[GGA-PBEsol] Ti5Co4Pd (P4/mmm, tetragonal), V_Ti^0 (site 3 of 3), 40 atoms per supercell (remark: doubtful): net magnetic moment of the simulation cell (spin only) = 8.089 Bohr magnetons
[r2SCAN meta-GGA] NbRhPt3 (Cmcm, orthorhombic): N(E) within ~0.2 eV of EF = 0.766 states/eV per atom
[r2SCAN meta-GGA] FeRh2Co (I-4m2, tetragonal), V_Co^0, 32 atoms per supercell (remark: doubtful): net magnetic moment of the simulation cell (spin only) = 52.95 Bohr magnetons
[GGA-PBEsol] Ni8Cu (I4/mmm), (110) surface, 15.6 Å film: magnetization M = 0.5 μB/atom
[HSE06 hybrid DFT] CdZn4SeTe4(1 0 0) surface (Imm2, orthorhombic), 8.6 Å thin film: γ_surf = 0.3 J m⁻²
[GGA-PBEsol] LaRuFeP2(1 0 0) surface (I-4m2, tetragonal), 5.9 Å thin film: γ_surf = 1.9 J m⁻²
[GGA-PBEsol] ramsdellite-type TiO2, Lu_Ti, sublattice concentration 1/8: substitutional energy = 1.9 eV
[r2SCAN meta-GGA] RbGeVCl6 (P312, trigonal) (remark: doubtful): directional harmonic mean hole mass ⟨1/mh*⟩⁻¹ = 3.787 m0
[DFT-LDA] Ta2WMoO11 (R3m, rhombohedral), free-standing 2D crystal, layer count 1 (remark: doubtful: it includes the strain energy of another functional's geometry): ΔEf = -2.7 eV per atom
[SG4] Bi2Te3-type In2Te3, I_Te (6-fold site), sublattice concentration 1/21 (remark: doubtful: the result may owe much to the strain of another method's geometry): N(E) within ~0.4 eV of EF = 0.183 states/eV per atom
[GGA-PBEsol] BeAg2SiTe2Se2 (C2): ΔEf = -0.2 eV per atom
[r2SCAN+SOC] MoN (P3m1, trigonal), substitutional vanadium impurity at the Mo site, sublattice concentration 1/18 (remark: doubtful: it includes the strain energy of another functional's geometry): substitutional energy = -2.0 eV
[LAK] Ta3Al2C (P4_132, cubic): ΔEf = -0.5 eV per atom
[WC] La2AgF8(0 1 0) surface (C2/m, monoclinic), 5.6 Å thin film: calculated energy gap = 0.0 eV
[GGA-PBEsol] La2SbSe (R-3m): ΔEf = -1.6 eV per atom
[HSE03] Mg5Pt2 (P-1), neutral Mg vacancy (next to 5 Mg and 3 Pt), 28-atom cell: N(E) within ~0.4 eV of EF = 0.322 states/eV per atom